r²SCAN gives SnGa2Rh3 (P4/mmm) a D_calc of 10.68 g/cc, an E_coh of 4.78 eV/atom and a DOS at EF of 0.322 per eV per atom.
r²SCAN+U gives Mg4CuO5 (C2/m) a D_calc of 4.27 g/cc and an energy above the convex hull of competing phases of 33 meV per atom.
r²SCAN predicts that W2ScCuO8 (C2/c) has a D_calc of 7.35 g/cc, an energy above the convex hull of competing phases of 1 meV per atom and an E_coh of 6.31 eV/atom.
r²SCAN predicts that Ga2Cu2Li4Cs4Se5S3 (C2) has a D_calc of 4.38 g/cc, an energy above the convex hull of competing phases of 19 meV per atom and an E_coh of 3.40 eV/atom.
r²SCAN predicts that Pt2Hf8N7 (R-3m) has a D_calc of 14.68 g/cc, an energy above the convex hull of competing phases of 121 meV per atom, an E_coh of 7.30 eV/atom and a DOS at EF of 0.30 per eV per atom.
r²SCAN predicts that Ca2C (P42/mnm) has a D_calc of 2.14 g/cc, an E_coh of 3.71 eV/atom and a DOS at EF of 0.172 per eV per atom.
PBEsol predicts that VTa3P4 (Pmm2) has a D_calc of 10.03 g/cc, an energy above the convex hull of competing phases of 18 meV per atom and a DOS at EF of 0.06 per eV per atom.
r²SCAN+rVV10 predicts that AlCd2CuTe4 (I-42m) has a D_calc of 5.60 g/cc, an energy above the convex hull of competing phases of 14 meV per atom and an E_coh of 3.01 eV/atom.
Experimentally, HfN (Fm-3m) has a density of 14 g/cm³ (theoretical density). Experimentally, HfN (NaCl type, Fm-3m) has a cohesive energy of 7.99 eV per atom. r²SCAN gives HfN (hafnium nitride) (P63/mmc) (spin-unpolarized) a D_calc of 13.66 g/cc, an E_coh of 7.39 eV/atom and a DOS at EF of 0.255 per eV per atom.
r²SCAN predicts that Na6Sn2B4O16S (Fd-3) has a D_calc of 3.39 g/cc, an energy above the convex hull of competing phases of -7 meV per atom and an E_coh of 5.18 eV/atom.
r²SCAN+rVV10 predicts that Rb2CuVTe4 (Fddd) has a D_calc of 4.77 g/cc, an energy above the convex hull of competing phases of 7 meV per atom and an E_coh of 3.30 eV/atom.
r²SCAN gives MgBi2O4 (C2/m) a D_calc of 7.99 g/cc, an energy above the convex hull of competing phases of 49 meV per atom and an E_coh of 4.24 eV/atom.
r²SCAN gives SnGe25Si14 (P-4) a D_calc of 4.39 g/cc, an energy above the convex hull of competing phases of 18 meV per atom and an E_coh of 4.12 eV/atom.
r²SCAN gives Ta4VSi3 (I4/mcm) a D_calc of 11.78 g/cc, an energy above the convex hull of competing phases of 43 meV per atom, an E_coh of 6.96 eV/atom and a DOS at EF of 0.42 per eV per atom.
r²SCAN+rVV10 predicts that MoZn4In7Sn4Sb15Cl (P1) has a D_calc of 5.70 g/cc and an E_coh of 2.86 eV/atom.
HSE06+D3 predicts that Ba8As2Se5 (I4/mmm) has a D_calc of 4.87 g/cc and an energy above the convex hull of competing phases of 126 meV per atom.